At the DFT-PBEsol level, the (110) surface of half-Heusler TaFeSb (F-43m) (10.4 Å film) shows a vacuum work function of 4.26 eV. At the PBE+D3(BJ) level, an ultrathin sheet of tetragonal Pt3Te2 (I4/mmm, tetragonal) (2-layer-thick film) shows an energy of cleavage of 0.78 J/m². At the DFT-PBE level, neutral Li on the Ag site in monoclinic Ag2ScLi2 (C2/m, monoclinic) (30-atom simulation cell) shows a density of states within about 0.4 eV of the Fermi energy of 0.471 states/eV per atom. At the MACE-MPA-0 (machine-learned potential) level, rhombohedral Os2MgLiO6 (R32, rhombohedral) shows a Debye temperature derived from elastic moduli of 398.2 K.